| compound | space group | case | method | remark | result |
|---|---|---|---|---|---|
| CH$_3$CH(CH$_3$)NH$_2$(ads) on CoSi$_2$(110) with Co/Si termination | - | - | r²SCAN+rVV10//rev-vdW-DF2 | the same calculation in rev-vdW-DF2 missed its lab check on binding energies | Gibbs free energy change on adsorption (harmonic) at 200 °C and 10 Pa -0.09 eV; Gibbs free energy change on adsorption (harmonic) at 300 °C and 10 Pa 0.16 eV; Gibbs free energy change on adsorption (harmonic) at 400 °C and 10 Pa 0.42 eV |
| copper diffusion along the Σ5 (310)[001] symmetric tilt grain boundary in fcc rhodium | - | - | GGA-PBEsol | the same calculation in r2SCAN missed its lab check | ΔE for moving the solute from its most stable bulk Rh site to the segregation site (negative = downhill) -0.21 eV |
| 4H-carborundum | - | boron–fluorine complex (B$_\text{Si}$–F$_\text{C}$), 4H polytype, charge +1, spin 1/2, on the hexagonal site of Si and the quasi-cubic site of C, about C1 symmetry, nucleus: B with 3 C at 1.63 to 1.64 Å, part of the defect, 3.68 Å from the atom with the most spin | PBEsol on HSE06 geometries | this charge is never the stable one | isotropic component of the boron-11 hyperfine interaction 6.60 MHz; ¹¹B anisotropic hyperfine constant b (A∥ = a + 2b) 4.07 MHz; ¹¹B quadrupolar coupling constant C$_Q$ 3.66 MHz; integrated spin magnetization in the atom's Voronoi volume 0.061 electrons |
| aqueous cleavage of the Si-C bond of SiF3-CH=CH2 (a cluster model of a low-k film, as made or after a plasma) by water | - | associative pathway in pure water, 3 extra explicit H2O | ωB97M-V/SMD//B3LYP-D4 | this method missed its lab check | ΔE$_{elec}$ of the product complex vs. separated reactants -114.2 kJ mol⁻¹ |
| a-Nb$_2$O$_5$ | - | reaction Nb-O + H2S → Nb-SH + H-O of one molecule with one Nb-O bond, one representative site, d(Nb–O) = 2.01 Å, ∠Nb–O–Nb = 141°, attacked Nb bound to 5 O, leaving O to 2 Nb | PBE0-D3(BJ) on r²SCAN+rVV10 geometries | a learned potential made the glass | theoretical supercell bandgap at the Γ point prior to insertion of the molecule 5.09 eV; theoretical Γ-point electronic gap of the cell in the initial state (molecule in place, not yet reacted) 4.25 eV |
| Si2H6 adsorbed on Si-terminated MnP-type RhSi(011) (axes b < a < c) precovered with 12.6 Si per nm² | - | 1.58 nm² cell | rev-vdW-DF2 | the search may have missed a lower arrangement of the layer | q$_{ads}$ (Bader) -0.05 e; adsorption-induced work function change -0.01 eV; highest unscaled harmonic adsorbate frequency ω$_{max}$ 2153 cm⁻¹ |
| Se-substituted InN (P63mc, N-site dopant fraction 6.25%, dopant concentration 2.0×10²¹ cm⁻³) | - | non-SOC calculation, ordered array of neutral impurities, host at its undoped r2SCAN lattice constants | r²SCAN | the same calculation in HSE06 missed its lab check | optical gap widening in a charged cell of the undoped host with as many extra electrons and a uniform positive background 2.300 eV; Drude effective mass of the pure host with as many conduction electrons on a homogeneous positive background 0.577 m0; Drude plasma frequency of the pristine host with the same electron concentration and a uniform compensating background 2.19 eV |
| interstitial H in amorphous In-Sb-O with an In/Sb atomic ratio of 5/1 | - | average over sites | HSE | a learned potential made the glass; not checked against measurements; the RPA puts such levels lower in energy | level depth E$_C$ − ε(+1/-1) with charge -1 limited to the hydride form -1.46 eV |
| hexagonal La2O3 | P-3m1 | Sb on La's site, net spin 1 μB at charge -1 and 0 μB at charge -2, in a metastable form at charge -2 | DD-r²SCAN | one charge is never the lowest (negative U); the host also self-traps holes; such values missed their lab check | classical (Franck-Condon) emission energy for radiative hole capture at charge -2 3.06 eV; vertical photoionization energy for hole emission from charge state -1 5.61 eV |
| clean β-Ga$_2$O$_3$(010) slab | - | reacted AlMe3 (split into C2H6Al (on Ga and O) and CH3 (on Ga)), adsorbate coverage of 0.73 per nm² | r²SCAN on r²SCAN+rVV10 geometries | the surface is metastable, as it has a lower form; other products may be lower | ΔE$_{vac}$ relative to the adsorbate-free surface -0.50 eV |
| amorphous In-Ga mixed oxide with a molar In-to-Ga ratio of 3:1 | - | In atom (bonded to 6 O; 3.72 Å from the defect) at an O vacancy holding two H (charge +2; as one H on metal and a hydroxyl; the missing O was bonded to 3 In and 1 Ga; nearest metals In at 2.1 Å, Ga at 2.2 Å, In at 2.2 Å, In at 2.5 Å and In at 3.4 Å) | r²SCAN | not checked against measurements; a learned potential made the glass; without the cell's charged background, about 0.2 eV higher per unit of positive charge; with the core hole its sign may differ | initial-state contribution to the In 1s binding energy shift from the average over In atoms in the defect-free film 0.32 eV; In 1s binding energy shift without final-state effects, relative to the same atom in the absence of the defect 0.29 eV |
| an Al vacancy near the interface of pseudomorphic Al0.5Ga0.5N on GaN(0001) | - | 4.1 Å into the Al0.5Ga0.5N from interface 1, the Ga face, (0001), of GaN against Al0.5Ga0.5N, at a site bonded to 4 N, Fermi level at the VBM of GaN, against fcc Al | HSE | one site in one model; the defect moves or rebonds away from this site; a hybrid's energy for a metal is a doubtful reference; not checked against measurements | formation energy for a defect charge of +2 8.17 eV |
| Ti(N(CH3)2)3Cp adsorbed on Si-terminated C54-TiSi2(111) precovered with 2.8 (Cp) per nm² | - | in-plane cell area 1.82 nm² | optB88-vdW//rev-vdW-DF2 | the same calculation in rev-vdW-DF2 missed its lab check on clean surfaces; it binds differently on the clean surface | coverage-induced change in adsorption energy from the clean surface (positive if weaker) 0.42 eV |
| single interstitial Ni atom in a-Ta$_2$O$_5$ | - | charge q = +2, average of all cells | HSE06 on r²SCAN geometries | not checked against measurements; a learned potential made the glass | migration barrier over 10 Å from the lowest-energy site 1.54 eV |
| gaseous Ta(NtBu)H2 | - | name: (tert-butylimido)dihydridotantalum | binary-encounter-Bethe (BEB) theory on G0W0 levels//ωB97X-D3(BJ) | not checked against measurements | electron-impact ionisation rate coefficient for Maxwellian electrons at kT = 2 eV 9e-16 m³/s; electron-impact ionisation rate coefficient for Maxwellian electrons at kT = 3 eV 6e-15 m³/s; electron-impact ionisation rate coefficient for Maxwellian electrons at kT = 5 eV 3.4e-14 m³/s; electron-impact ionisation rate coefficient for Maxwellian electrons at kT = 10 eV 1.6e-13 m³/s |
| alpha-aluminum(III) oxide | - | silver at an interstitial site (Ag$_\text{i}$), charge 0, spin 1/2, about C3 symmetry, nucleus: O with 4 Al at 1.86 to 1.99 Å, 3.39 Å from the atom with the most spin, mean of 3 alike | DD-PBE0 on HSE06 geometries | this charge is never the stable one | isotropic hyperfine parameter a for ¹⁷O -6.24 MHz; electron–nuclear dipolar coupling constant T for ¹⁷O (A∥ = A$_{iso}$ + 2T) -0.61 MHz; eQV_zz/h at the ¹⁷O nucleus 2.44 MHz; integrated spin magnetization in the atom's Voronoi volume 0.006 electrons |
| Al in place of Si at the MoSi$_2$(110) (tetragonal) / TaN(0001) (WC-type, Ta-terminated) coincidence interface | - | area per solute 0.71 nm², supercell with 4:9 surface cells, rotation angle 0.1°, in-plane strains in TaN of 2.8% and 2.5% | r²SCAN | not checked against measurements; an idealized interface, with no sites tried inside the TaN | minimum segregation energy over all sites, relative to a substitutional site in bulk MoSi$_2$ (negative if bound) -0.27 eV |
| amorphous In-Ga-Zn oxide (In:Ga:Zn = 2:3:1) | - | Zn atom (neighbours O at 1.93, 1.95 and 2.18 Å; H at 1.60 Å; nearest metal Zn at 2.82 Å; 1.6 Å from the defect) at interstitial H (charge -1; as H on metal; nearest metals Zn at 1.6 Å, Zn at 1.8 Å, In at 2.6 Å, Ga at 3.1 Å and Ga at 3.4 Å) | LAK ΔSCF on r²SCAN geometries | not checked against measurements; a learned potential made the glass; usually not the lowest form at this charge; includes a lasting rearrangement of the glass; without the cell's charged background, about 0.2 eV higher per unit of positive charge | ΔE$_B$(Zn 2p) with respect to the pristine-film Zn average 0.65 eV |
| bare Ru(10$\bar{1}$0) substrate | - | ordered monolayer of the amine C4H11N (R-NH2 → RNH2*, R = butyl), 4.36 molecules/nm², 1 per cell | optB88-vdW on rev-vdW-DF2 geometries | not checked against measurements | per-molecule reaction energy ΔE$_r$ (from the uncoated surface and gaseous reactant, ΔE$_r$ < 0 favorable) -1.62 eV |
| CdTe:Br (F-43m, N_Br = 9.0×10²⁰ cm⁻³, 6.25% of Te sites) | - | neutral dopants in a periodic supercell, lattice constants fixed at the undoped r2SCAN+rVV10 values, without SOC | TASK on r²SCAN geometries | not checked against measurements | E$_F$ − E$_C$ (rigid-band approximation, undoped host at the same electron concentration) 1.025 eV; D(E$_F$) for rigid bands of the pure host at matched electron density 5.3e+21 per eV per cm³ |
| zinc-blende cadmium(II) telluride | - | cadmium vacancy (V$_\text{Cd}$), total magnetic moment 1 μB for q = -1 and 0 μB for q = -2 | HISS | one charge is never the lowest (negative U) | total mass-weighted distortion ΔQ (-1/-2) 7.59 amu^½ Å; largest single-atom relaxation between charge states -1 and -2 0.44 Å |
| third transition state in the aqueous cleavage of the Ti-O bond of Ti(OH)3-OSi(OH)3 (a cluster model of a silicate of Ti) by H2O2 (keeping its O-O bond) | - | 3 further explicit waters, etchant at 1 mol/L, a path on which the metal first binds the new group; at this point: H transfer | B3LYP-D4/C-PCM | - | internuclear distance of the scissile Ti–O bond to the leaving group 1.893 Å; imag. freq. (abs. value) 406 cm⁻¹ |
| Ga7AlAs8 | F-43m | Zr on Al's site, an ordered alloy | DD-RSH-CAM | a further charge may be stable; this method missed its lab check | highest thermodynamically stable charge state 1 e; lowest value of q among the stable charge states 0.00 e |
| Se-doped wurtzite Zn$_{0.67}$Mg$_{0.33}$O (4.17% anion substitution) | - | zero stress, one Zn$_{32}$Mg$_{16}$O$_{46}$Se$_2$ special quasirandom structure (SQS) | LDA | not checked against measurements | v$_L$ along c at constant D 6.67 km/s |